Computed values

PBEsol predicts that hexagonal CaAgAs (P-62m, hexagonal) has a heat of formation of -0.8 eV per atom.